Calculated properties

Calculations on a neutral H interstitial in Zr2N in P-3m1 (27-atom cell, N-rich) with PET-MAD-S 1.6 (machine-learned potential) yield a defect formation energy of -1.0 eV.
With HISS, we obtain for Rh substituting for Ca in cubic CaSiO3 perovskite in Pm-3m (1 in 8) a theoretical gap between filled and empty levels of 4.074 eV, a net spin moment of the cell of 3 μB and a largest spin moment on one atom of 2.457 μB.
With rVV10, we obtain for Sb substituting for Se (site 3 of 4) in Ti2WMoSe8 in Imm2 (1 in 16) a density of states within about 0.4 eV of the Fermi level of 0.396 states/eV per atom.
With DFT-LDA, we obtain for Sc2S2BrI in Pmm2, No. 25 (remark: doubtful) a mean electron mass of 0.81 electron masses.